Computed values

crystal  symmetry  case  method  remark  result
tetragonal Mg$_3$CaSiN$_4$  I4$_1$/a, no. 88  V$_\text{N}$ center, Wyckoff position 16f (0.1, 0.42, 0.45)  DD-RSH-CAM  further charges may be stable  trap level E$_t$ − E$_v$ (1-/0) 4.19 eV; trap depth E$_c$ − E$_t$ (1-/0) 0.16 eV
orthorhombic Co$_2$CaO$_4$  Pnma, no. 62  -  r²SCAN  -  calculated lowest direct bandgap 1.30 eV
tetragonal ZnBeGe$_2$As$_4$  I-4, no. 82  Be_Zn + Zn_Be antisite pair, charge: 0  r²SCAN  -  energy cost of swapping two nearby atoms 0.01 eV
(Mo$_x$Nb$_{1-x}$)$_2$C (x = 0.738)  P-31m, no. 162  random substitutional alloy  r²SCAN  -  formation enthalpy -0.26 eV atom⁻¹
BN  P63/mmc  N vacancy  r2SCAN+rVV10 with HSE06 band edges  The perfect crystal gains by a distortion that a defect or a carrier set off in another calculation, so it is probably unstable at 0 K, and these numbers are for the undistorted form; From another starting structure this defect rearranged the whole cell, so a lower form exists, its energies are upper limits, and its levels may be wrong  emission bandwidth at room temperature for hole capture by a center of charge 0 0.60 eV
silicon (Si)  -  B$_\text{Si}$-H$_\text{i}$ pair  HSE06  -  binding energy for Fermi energy at the valence band edge (isolated defects minus complex) 0.87 eV; binding energy for Fermi energy at mid-gap (isolated defects minus complex) 0.87 eV; binding energy for Fermi energy at the conduction band edge (isolated defects minus complex) 0.18 eV; binding energy for neutral pair from neutral constituents (isolated defects minus complex) 1.82 eV
SiAs4Se8  F-43m  interstitial H  r2SCAN+rVV10 with HSE06 band edges  -  trap level E$_t$ − E$_v$ (1-/1+) 0.92 eV; trap depth E$_c$ − E$_t$ (1-/1+) 0.11 eV
rhombohedral PdNiF$_6$  R-3, no. 148  -  r2SCAN+U  -  energy above the convex hull 0.0 meV/atom; crystallographic density D$_x$ 4.94 g/cc